Computed values

Within r2SCAN+rVV10, a single Ir adatom on a 1-ML pseudomorphic Ir film on Cu(111) (remark: the adatom is partly embedded, or the surface buckles under it; the added element's arrangement is assumed) is found to have a distance to the nearest Ir atom (at its lowest site) of 2.47 Å, a height above the clean surface's outermost atom (at its lowest site) of 2.08 Å, a Bader charge (at its lowest site) of -0.03 e and a magnitude of its Hirshfeld spin moment (at its lowest site) of 0.00 μB.
Within r2SCAN+rVV10, a Pt monomer on Ir(111) is found to have a distance to the nearest Ir atom (at the easiest hop's saddle) of 2.49 Å, a height above the clean surface's outermost atom (at the easiest hop's saddle) of 2.05 Å, a Bader charge (at the easiest hop's saddle) of -0.15 e and a magnitude of its Hirshfeld spin moment (at the easiest hop's saddle) of 0.00 μB.